compound; symmetry; case; method; formation energy [eV]
orthorhombic Y2NiS; Cmcm; neutral S vacancy, S-rich regime; r²SCAN; 4.93